Simulation summary

Calculations on orthorhombic ordered K0.75Rb0.25F2 (#71) with PBEsol (remark: doubtful: the cell and its end members may not have kept one structure) yield a RbF2–KF2 mixing energy (I4/mmm endmembers as reference) of 3.424 meV per atom.